First-principles data

Re₉Cu₃Al₈ [#139] was studied in r²SCAN, where its magnetic moment equals 0.00 μ_B/atom.

Within r²SCAN, RhSbO₄ [#109] is found to have a magnetic moment of 0.00 μ_B/atom.